{"formula": "tantalum silicide Ta2Si", "sg": "Pnma, no. 62", "case": "tantalum-site titanium (10-fold site), sublattice concentration 1/16", "xc": "BLYP", "density of states within about 0.4 eV of the Fermi level [states/eV per atom]": 0.356}
{"formula": "rubidium antimonide RbSb", "sg": "P212121, no. 19", "case": "(001) face, 19.1 Å thick layer", "xc": "sX-LDA", "electron affinity [eV]": 1.6}